DFT results

compound	space group	system	theory	result
rhombohedral Ti9Be4C9	R-3m, #166	-	r2SCAN	shear modulus G 205 GPa; E 479 GPa
hexagonal Ru3Ge	P6_3/mmc, #194	-	r2SCAN	ρ_calc 11.27 g/cm^3; energy relative to the most stable decomposition products 251 meV per atom; cohesive energy (E_coh) 5.58 eV atom⁻¹; DOS at EF 0.66 per eV per atom
(101)-oriented monoclinic FeCoSi2 surface	P2_1, #4	-	r2SCAN	γ_surf 2.2 J m⁻²
tetragonal HfPt5Si	P4/mmm, #123	-	r2SCAN	volume 16 Å³ per atom
(001)-oriented tetragonal MgMn4N5 surface	I4/m, #87	slab: large	r2SCAN	ΔE_H* (r2SCAN) -0.37 eV
tetragonal MgAl6SiAs8	P-42_1m, #113	-	r2SCAN	magnetic moment per atom 0.0 μB per atom
hexagonal HfZr2	P6/mmm, #191	-	r2SCAN	magnetic moment per atom 0.0 μB per atom
monoclinic Mn3Pd6Bi	C2/m, #12	-	r2SCAN	site magnetic moment (max.) 4.18 μ_B; energy of the lowest non-ferromagnetic order relative to the ferromagnetic state -125.6 meV per magnetic atom